MoO2Cl/Mo(110) by rev-vdW-DF2 (remark: some starts fell apart, so it may be short-lived) => ΔE_ZPE upon adsorption 0.01 eV, net Bader charge of the adsorbate -1.97 e, adsorbate-induced work function change, one adsorbate per 1.12 nm² -0.24 eV, largest harmonic frequency of the adsorbed species 437 cm-1
C2H4/Ru(0001) by rev-vdW-DF2 => ΔE_ZPE upon adsorption -0.01 eV, net Bader charge of the adsorbate -0.32 e, adsorbate-induced work function change, one adsorbate per 1.02 nm² -0.58 eV, largest harmonic frequency of the adsorbed species 3042 cm-1